Simulation summary

Calculations on NaAlGeO4 (Pnma, orthorhombic) (temperature: 300) with Boltzmann equation in PET-MAD, on a structure that the potential relaxed and DFT didn't yield an average κL at 300 K (MLIP, BTE) of 4.45 W m-1 K-1, a largest principal value of the lattice thermal conductivity tensor at 300 K (machine learning interatomic potential, phonon BTE) of 6.02 W m-1 K-1, a lattice contribution to the thermal conductivity at 300 K, minimized over direction (Boltzmann equation, ML interatomic potential) of 1.82 W m-1 K-1, a κph anisotropy ratio (max/min, 300 K, MLFF + BTE) of 3.30, an average isotopically pure lattice thermal conductivity at 300 K (BTE, machine-learning potential) of 4.49 W m-1 K-1 and a MLIP-BTE average phonon linewidth normalized by frequency at 300 K of 2.3 %.
Calculations on ThRuP (I4_1md, tetragonal) with r²SCAN yield an average volume per atom of 20 Å³/atom.
With an independent-particle absorption spectrum (r²SCAN+rVV10, shifted to HSE06's gap), we obtain for Na4HgP2 (R-3m) an IPA optical dielectric constant of 5.94, a polarization anisotropy of the absorption onset of 0.16 eV and a theoretical optical absorption edge minus bandgap of 0.48 eV.
With r²SCAN, we obtain for Sc2Zr2MoTc7 (P3m1) a D_calc of 8.55 g/cm³, a cohesive energy Ec of 6.06 eV per atom and an electronic density of states at the Fermi level N(EF) of 1.054 per eV per atom.